Simulation summary

r2SCAN gives Y₃Pd₄Ge₆ (space group P2₁/m) a plasma frequency of 3.55 eV, an RMS Fermi velocity of 5.03 ×10⁵ m/s, a resistivity–mean free path product (ρλ) of 21.1 ×10⁻¹⁶ Ω m², a minimum unscreened plasma frequency of 2.28 eV, a plasma frequency along the direction where it is highest of 4.75 eV and a figure of merit ρλ along the optimal transport axis of 12.3 ×10⁻¹⁶ Ω m². r2SCAN predicts that Sc2Rh5BeB2 (space group P4/mbm) has a plasma frequency of 3.26 eV, an RMS Fermi velocity of 3.63 ×10⁵ m/s, a resistivity–mean free path product (ρλ) of 18.1 ×10⁻¹⁶ Ω m², a minimum unscreened plasma frequency of 3.04 eV, a plasma frequency along the direction where it is highest of 3.67 eV and a figure of merit ρλ along the optimal transport axis of 14.1 ×10⁻¹⁶ Ω m². r2SCAN gives LuPd₂Si₂ (space group I4/mmm) a plasma frequency of 5.61 eV, an RMS Fermi velocity of 6.93 ×10⁵ m/s, a resistivity–mean free path product (ρλ) of 11.0 ×10⁻¹⁶ Ω m², a minimum unscreened plasma frequency of 4.77 eV, a plasma frequency along the direction where it is highest of 7.00 eV and a figure of merit ρλ along the optimal transport axis of 7.55 ×10⁻¹⁶ Ω m². r2SCAN predicts that Mg₂Pt₃Si₅ (space group Cmc2₁) has a plasma frequency of 3.60 eV, an RMS Fermi velocity of 5.78 ×10⁵ m/s, a resistivity–mean free path product (ρλ) of 23.2 ×10⁻¹⁶ Ω m², a minimum unscreened plasma frequency of 2.05 eV, a plasma frequency along the direction where it is highest of 5.00 eV and a figure of merit ρλ along the optimal transport axis of 12.6 ×10⁻¹⁶ Ω m². r2SCAN predicts that Y₃Co₂Ni₇ (space group R-3m) has a plasma frequency of 2.45 eV, an RMS Fermi velocity of 2.21 ×10⁵ m/s, a resistivity–mean free path product (ρλ) of 22.4 ×10⁻¹⁶ Ω m², a minimum unscreened plasma frequency of 2.36 eV, a plasma frequency along the direction where it is highest of 2.63 eV and a figure of merit ρλ along the optimal transport axis of 19.4 ×10⁻¹⁶ Ω m². r2SCAN predicts that Mg₂Bi (space group I4/mmm) has a plasma frequency of 3.31 eV, an RMS Fermi velocity of 7.10 ×10⁵ m/s, a resistivity–mean free path product (ρλ) of 33.4 ×10⁻¹⁶ Ω m², a minimum unscreened plasma frequency of 2.84 eV, a plasma frequency along the direction where it is highest of 3.52 eV and a figure of merit ρλ along the optimal transport axis of 31.4 ×10⁻¹⁶ Ω m². r2SCAN predicts that Ni₂CuGa (space group P4/mmm) has a plasma frequency of 4.14 eV, an RMS Fermi velocity of 5.30 ×10⁵ m/s, a resistivity–mean free path product (ρλ) of 16.6 ×10⁻¹⁶ Ω m², a minimum unscreened plasma frequency of 3.54 eV, a plasma frequency along the direction where it is highest of 5.13 eV and a figure of merit ρλ along the optimal transport axis of 11.6 ×10⁻¹⁶ Ω m². r2SCAN gives Ca₂PdAlO₆ (space group P2₁/c) a plasma frequency of 1.61 eV, an RMS Fermi velocity of 1.49 ×10⁵ m/s, a resistivity–mean free path product (ρλ) of 30.3 ×10⁻¹⁶ Ω m², a minimum unscreened plasma frequency of 1.58 eV, a plasma frequency along the direction where it is highest of 1.67 eV and a figure of merit ρλ along the optimal transport axis of 28.6 ×10⁻¹⁶ Ω m². r2SCAN gives TiNi2In5 (space group I4/mmm) a plasma frequency of 3.54 eV, an RMS Fermi velocity of 4.95 ×10⁵ m/s, a resistivity–mean free path product (ρλ) of 20.5 ×10⁻¹⁶ Ω m², a minimum unscreened plasma frequency of 2.16 eV, a plasma frequency along the direction where it is highest of 4.06 eV and a figure of merit ρλ along the optimal transport axis of 15.8 ×10⁻¹⁶ Ω m². r2SCAN gives Y₅CuAu₄ (space group P4/mmm) a plasma frequency of 4.97 eV, an RMS Fermi velocity of 6.44 ×10⁵ m/s, a resistivity–mean free path product (ρλ) of 13.4 ×10⁻¹⁶ Ω m², a minimum unscreened plasma frequency of 4.38 eV, a plasma frequency along the direction where it is highest of 5.24 eV and a figure of merit ρλ along the optimal transport axis of 11.7 ×10⁻¹⁶ Ω m². r2SCAN predicts that Ca2TiRh5Si2 (space group P4/mbm) has a plasma frequency of 3.48 eV, an RMS Fermi velocity of 4.92 ×10⁵ m/s, a resistivity–mean free path product (ρλ) of 20.7 ×10⁻¹⁶ Ω m², a minimum unscreened plasma frequency of 2.39 eV, a plasma frequency along the direction where it is highest of 4.98 eV and a figure of merit ρλ along the optimal transport axis of 9.75 ×10⁻¹⁶ Ω m². r2SCAN predicts that Hf₂Ni (space group C2/m) has a plasma frequency of 2.95 eV, an RMS Fermi velocity of 2.61 ×10⁵ m/s, a resistivity–mean free path product (ρλ) of 15.7 ×10⁻¹⁶ Ω m², a minimum unscreened plasma frequency of 2.50 eV, a plasma frequency along the direction where it is highest of 3.34 eV and a figure of merit ρλ along the optimal transport axis of 12.9 ×10⁻¹⁶ Ω m².